Calculated properties

We ran PET-OMat-S (machine-learned potential) on ordered CuS0.5Se0.5 [No. 156] and found that its cell volume per atom is 18.6 Å3/atom. When In2AlP2As [P3m1] is calculated with DFT (PBEsol), the cell volume per atom is 24.5 Å3/atom.